{"compound": "Ge(111), with one H on each top Ge atom", "system": "etch step (*Ge)GeH2Cl + HF(g) → *GeH + GeH2ClF(g) (HF breaking the last Ge-Ge back bond), 1.25 nm² cell", "method": "r2SCAN+rVV10", "Ge-F distance at the transition state (a bond that the reaction forms) [Å]": 2.06, "Ge-H distance at the transition state (a bond that the reaction forms) [Å]": 1.96, "F-H distance at the transition state (a bond that the reaction breaks) [Å]": 1.07, "Ge-Ge distance at the transition state (a bond that the reaction breaks) [Å]": 2.90, "lower bound on the transition state's imaginary frequency [cm-1]": 442}